{"formula": "MgSnN2", "sg": "P3m1", "case": "-3% biaxial strain in the (0001) plane, other dimensions held", "xc": "MACE-MPA-0+D3(BJ) (machine-learned potential)", "lowest optical phonon at the zone centre (negative if imaginary) [cm⁻¹]": 116.0}
{"formula": "HfNb5CN5", "sg": "P3m1", "xc": "DFT (LDA)", "theoretical band gap [eV]": 0.00}
{"formula": "W₂Ta₃", "sg": "Fmmm", "case": "at the lattice parameters of W₂Mo₃", "xc": "rVV10", "density of states within about 0.2 eV of the Fermi level [states/eV per atom]": 0.743}
{"formula": "Ti₄CrMoN₆", "sg": "C2/m", "case": "uniaxially strained by +3.6% along [100]", "xc": "DFT-PBEsol", "longest distance from Mo to its first shell of neighbours [Å]": 2.203, "mean transverse strain [%]": -1.000}
{"formula": "BiTaC₂", "sg": "P3m1", "xc": "PBE+D3(BJ)", "energy of formation [eV per atom]": 0.74}
{"formula": "SnC2O6", "sg": "C222", "xc": "DFT-PBE", "mean electron mass [electron masses]": 0.62}
{"formula": "In3AlN4", "sg": "Pm", "case": "-0.75% biaxial strain in the (100) plane", "xc": "DFT-PBEsol", "volume [Å³ per atom]": 13.9}
{"formula": "HfB₂", "sg": "P6/mmm", "case": "at the lattice parameters of NbB₂", "xc": "DFT (r2SCAN)", "mean distance to the nearest neighbour [Å]": 2.008, "mean distance from the Hf site to its 12 nearest neighbours [Å]": 2.443}
{"formula": "Mn4Te3Se", "sg": "Pm-3m", "xc": "DFT-PBE", "remark": "not the ground state", "volume [Å³ per atom]": 22.7}
{"formula": "NaAgF₂", "sg": "P3m1", "xc": "vdW-DF2", "mean electron mass [electron masses]": 0.64}
{"formula": "AuIn", "sg": "P3m1", "case": "(0001) biaxial strain, ε = -1%", "xc": "DFT-PBE", "volume [Å³ per atom]": 22.9}
{"formula": "CdV₃PbO₉", "sg": "Cc", "xc": "PBE+U", "energy of formation [eV per atom]": -2.15}